{"formula": "ordered Hf0.5Zr0.5O2", "sg": "Pc", "case": "H_i–La_Hf pair, polar orthorhombic phase, Hf and Zr in alternate (001) planes, charge -1, spin 1/2, about C1 symmetry, nucleus: Zr with 7 O at 2.07 to 2.30 Å, with the most spin", "xc": "HSE06", "remark": "hardly checked against measurements for such a metal; this charge is never the stable one; the orbital term is left out, and may be large; the isotropic part lacks core polarization", "⁹¹Zr anisotropic hyperfine coupling constant b (A∥ = a + 2b) [MHz]": -16.3}
{"formula": "monoclinic zirconium dioxide", "case": "O_i–Cl_O pair, charge -2, spin 1/2, on the O site with 3 Zr at a mean 2.09 Å, about C1 symmetry, nucleus: Zr with 7 O at 2.05 to 2.21 Å, 3.38 Å from the atom with the most spin", "xc": "r2SCAN on HSE06 geometries", "remark": "hardly checked against measurements for such a metal; the orbital term is left out, and may be large; the isotropic part lacks core polarization; in a test radical the isotropic part was over 25% off the all-electron value", "⁹¹Zr anisotropic hyperfine coupling constant b (A∥ = a + 2b) [MHz]": 0.70}
{"formula": "zirconium orthosilicate", "sg": "I41/amd", "case": "H_i–F_O pair, charge -1, spin 1/2, about C1 symmetry, nucleus: Zr with 7 O at 2.19 to 2.35 Å and 1 F at 2.30 Å, with the most spin", "xc": "HSE06", "remark": "hardly checked against measurements for such a metal; the orbital term is left out, and may be large; the isotropic part lacks core polarization", "⁹¹Zr anisotropic hyperfine coupling constant b (A∥ = a + 2b) [MHz]": 24.0}
{"formula": "baddeleyite-type hafnia", "case": "Zr_Hf–Lu_Hf pair, charge +1, spin 1, about C1 symmetry, nucleus: Zr with 7 O at 2.07 to 2.18 Å, part of the defect, 3.69 Å from the atom with the most spin", "xc": "HSE06", "remark": "the isotropic part lacks core polarization", "⁹¹Zr anisotropic hyperfine coupling constant b (A∥ = a + 2b) [MHz]": -0.39}
{"formula": "wurtzite AlN", "sg": "P63mc", "case": "Ga on Al's site next to Zr on Al's site, charge 0, spin 1/2, about Cs symmetry, nucleus: Zr with 5 N at 2.06 to 2.72 Å, part of the defect and with the most spin", "xc": "PBEsol on HSE06 geometries", "remark": "hardly checked against measurements for such a metal; the orbital term is left out, and may be large; the isotropic part lacks core polarization", "⁹¹Zr anisotropic hyperfine coupling constant b (A∥ = a + 2b) [MHz]": 16.9}
{"formula": "quartz (silicon dioxide)", "sg": "P3221", "case": "Zr_Si–F_O pair, charge 0, spin 1/2, about C1 symmetry, nucleus: Zr with 3 O at 1.92 to 1.95 Å and 1 F at 2.24 Å, part of the defect and with the most spin", "xc": "DD-PBE0 on HSE06 geometries", "remark": "hardly checked against measurements for such a metal; this charge is never the stable one; the orbital term is left out, and may be large; the isotropic part lacks core polarization", "⁹¹Zr anisotropic hyperfine coupling constant b (A∥ = a + 2b) [MHz]": -14.8}
{"formula": "carbon", "sg": "Fd-3m", "case": "Zr_C defect, charge +1, spin 1/2, about Cs symmetry, nucleus: Zr with 12 C at 1.90 to 2.65 Å, part of the defect, 1.9 Å from the atom with the most spin", "xc": "PBEsol on HSE06 geometries", "remark": "the isotropic part lacks core polarization", "⁹¹Zr anisotropic hyperfine coupling constant b (A∥ = a + 2b) [MHz]": -21.4}